Calculations on Ba$_2$HfZrO$_6$ (P4/mmm) with HSE06@PBE yield a calculated E$_{gap}$ of 5.17 eV. Calculations on Al$_2$PSb (R3m) (external pressure of 8 GPa) with DFT (LDA) (remark: doubtful: the gap is so narrow that the bands may be crossed or inverted) yield a calculated E$_{gap}$ of 0.08 eV. Calculations on cesium hexaiodostannate (Fm$\bar{3}$m) with DFT-HSE06 yield a calculated E$_{gap}$ of 0.71 eV. With LAK, we obtain for LaLuSc$_2$O$_6$ (P4/mmm) a calculated E$_{gap}$ of 3.25 eV. With DFT-r2SCAN, we obtain for Ni5AuZn6 (Pmmm) (+1% uniaxial strain along [100]) a calculated E$_{gap}$ of 0.00 eV. With HSE06@PBE, we obtain for lanthanum yttrium oxide (P3m1) a calculated E$_{gap}$ of 5.85 eV. With AM05, we obtain for Ba$_2$YCu$_3$O$_8$ (P4/mmm) (+1.5% equibiaxial strain in (100)) a calculated E$_{gap}$ of 0.00 eV. Calculations on Mo$_2$SeTe$_3$ (P3m1) with DFT-HSE06 yield a calculated E$_{gap}$ of 1.00 eV.